DFT results

* SrLaNiO4 (I4mm, #107), substitutional Si on the Ni site, site fraction 1/5: PBEsol+DMFT highest long-lived on-site d-electron moment in the paramagnetic (PM) phase 1.042 Bohr magnetons, maximum instantaneous local moment of a d shell 1.488 Bohr magnetons
* MgRuRhSi (F-43m, #216): r2SCAN-L near-Fermi-level density of states (DOS, window half-width ≈ 0.4 eV) 0.359 states/eV per atom